According to r2SCAN+rVV10, a parallel bilayer of MoS2 midway between AbA BcB and AbA CaC stacking (under a vertical pressure of 0.5 GPa, sites lettered from the bottom, anions in capitals) (remark: not checked against measurements) has a ΔH relative to AbA BcB of 17.31 meV per unit cell and an interlayer spacing d (between the facing atomic planes) of 3.148 angstrom. At the r2SCAN+rVV10 level, a parallel bilayer of MoSe2 with its upper layer shifted 1/6 of the cell's long diagonal from AbA AbA stacking (under a vertical pressure of 1 GPa, sites lettered from the bottom, anions in capitals, AbA BcB is at 1/3) (remark: not checked against measurements) shows a ΔH relative to AbA BcB of 65.46 meV per unit cell, an interlayer spacing d (between the facing atomic planes) of 3.461 angstrom and a Δφ (electrostatic potential in vacuum, above minus below) of -11.3 mV. At the rev-vdW-DF2 level, a parallel bilayer of H-MoTe2 in AbA AbA stacking (under a vertical pressure of 4 GPa, sites lettered from the bottom, anions in capitals) (remark: not checked against measurements; sensitive to the choice of valence shells) shows a ΔH relative to AbA BcB of 278.94 meV per unit cell and an interlayer spacing d (between the facing atomic planes) of 3.731 angstrom. According to LDA, a 0°-aligned WS2/WS2 bilayer with both layers on AbA sites (under a vertical pressure of 1 GPa, sites lettered from the bottom, anions in capitals) (remark: not checked against measurements) has a ΔH relative to AbA BcB of 100.60 meV per unit cell and an interlayer spacing d (between the facing atomic planes) of 3.501 angstrom.